Computed values

With r2SCAN+rVV10, we obtain for NdOBr (R-3m) (remark: 4f moments left out) a net magnetization of 0.00 μB/atom.
Calculations on SrCaTl16 (P4/mmm) with r²SCAN yield a net magnetization of 0.00 μB/atom.